Sr2ZnGe2O7 melilite by hybrid DFT (HSE06) → net moment 0.00 μB per atom
ThNBr (thorium nitride bromide) in P4/nmm by r2SCAN+rVV10 → net moment 0.00 μB per atom
Ba2NpMoO6 in I4/m by r2SCAN+U → net moment 0.00 μB per atom
LiTi4N4 in I4/m by r2SCAN+rVV10 → net moment 0.00 μB per atom
tetragonal spinel manganese(II,III) oxide by r2SCAN+U → net moment 0.00 μB per atom [experiment: saturation moment per atom = 0.264 μB (body-centred tetragonal, 0 K)]
Mg2Te3O8 in C2/c by DFT (r2SCAN) → net moment 0.00 μB per atom
AgZnAl in Amm2 by DFT (r2SCAN) → net moment 0.00 μB per atom
SrEr2Se4 in Pnma by r2SCAN+rVV10 (remark: 4f moments left out) → net moment 0.00 μB per atom